Computed values

Compound  System  Theory  Remark  Result
I-42d MgGeAs2(001) on I-42d AgAlS2(101)  -  r²SCAN+rVV10 with HSE06 band edges  -  VBO (MgGeAs2 relative to AgAlS2) 1.48 eV; CBO (MgGeAs2 relative to AgAlS2) -0.20 eV
Na as an interstitial at the interface of SiO2 on Si(110), abrupt model  1.59×10¹⁴ per cm²  r2SCAN  energies inside the insulator are largely the cost of charging the slab; a lone dopant may differ; an idealized interface; this method failed its lab check  energy of an interstitial in bulk Si relative to the main interface site 2.55 eV; interfacial interstitial energy relative to the main interface site 0.00 eV; relative defect energy of X_O in the interface, referred to the main interface site -0.04 eV; ΔE (main interface site → interstitial site in bulk SiO2) 1.05 eV
Ni3Sc on amorphous ZrO2  -  r2SCAN  a learned potential made the glass  vacuum WF of the gate electrode with the dielectric removed 3.463 eV; unrelaxed work of separation 3.172 J/m^2
Pm-3m LaPb3 (100)/P-31m BaSb2O6 (10-12) interface  -  r²SCAN+rVV10  -  minimum interfacial distance 2.16 Å; interfacial dipole energy -0.63 eV